bixbyite In2O3 (Ia-3), N-H pair (N(O)–H(i)), charge +1, spin 1/2, about C1 symmetry, nucleus: In with 5 O at 2.09 to 2.20 Å and 1 N at 2.55 Å, 2.55 Å from the atom with the most spin
functional: PBEsol on HSE06 geometries
remark: this charge is never the stable one; the isotropic part lacks core polarization
isotropic hyperfine coupling constant a_iso for ¹¹⁵In: -148 MHz
axial hyperfine parameter b for indium-115 (with A∥ = a + 2b): 9.67 MHz

aqueous half-reaction [SnCl3(OH)3]²⁻ + 2 H⁺ + 2 e⁻ ⇌ [SnCl3(OH)]²⁻ + 2 H2O
functional: ωB97M-V/SMD//B3LYP-D4 with 12 explicit outer waters plus a DLPNO-CCSD(T) correction found without them
remark: the method's mean absolute error on like measurements is 0.09 V; a species often fell apart among outer waters
E°_red (vs. SHE): 0.15 V

surface reaction Mo(NH)Cl4(ads) + H(ads) → Mo(NH)Cl3(ads) + HCl(ads) on Mo/N-terminated β-Mo2N(001)
functional: harmonic transition-state theory on optB88-vdW//rev-vdW-DF2
remark: the same calculation in rev-vdW-DF2 missed its lab check on barriers; the program warned about an electronic state; close to its periodic image, so may depend on the cell's size; only an estimate, as no saddle converged
log10 of the reverse reaction rate per site in s⁻¹ at unit coverages and 300 °C: -2.6

gaseous GaH3(NCMe)⁺, doublet, cation of: (acetonitrile)trihydridogallium
functional: ωB97X-D3(BJ)
Hirshfeld charge on Ga: 0.57 e
algebraically smallest Hirshfeld (stockholder) charge on one hydrogen atom bound solely to the central gallium: -0.05 e
highest Hirshfeld (stockholder) charge on a single-atom hydrogen ligand of the gallium center: 0.04 e
Hirshfeld charge on the acetonitrile ligand: 0.41 e
Hirshfeld N_α − N_β for the Ga atom: 0.33
lowest net Hirshfeld spin on a single-atom hydrogen ligand of the gallium center: -0.01

surface scission of the Al–CH3CH(CH2)CH3 bond, Al(CH3CH(CH2)CH3)* → Al* + CH3CH(CH2)CH3*, on RhAl(110) with mixed Al/Rh termination
functional: rev-vdW-DF2
remark: this method missed its lab check
forward activation barrier from the adsorbed reactant: 1.38 eV

product-side complex on the gas-phase ligand-exchange pathway from Ga(CH3)3 + SiH2I2 to Ga(CH3)2I + SiH2ICH3, in the singlet electronic state
functional: ωB97M-V//ωB97X-D3(BJ)
remark: not checked against measurements
enthalpy at 298 K with respect to the infinitely separated reactants: -120.3 kJ/mol

HfO2 with an amorphous structure, one He atom
functional: rev-vdW-DF2 on r2SCAN+rVV10 geometries
remark: not checked against measurements; a learned potential made the glass
binding energy at the deepest site in the host (free gas as zero, negative if bound, median across 5 cells): 0.27 eV

one He atom on free-standing pristine monolayer InSe
functional: rev-vdW-DF2 on r2SCAN+rVV10 geometries
remark: r2SCAN+rVV10 missed its lab check on the few such cases measured
physisorption binding energy E_b (negative for a bound state): -0.010 eV
ΔE (in-pore well, vs. free gas): 0.57 eV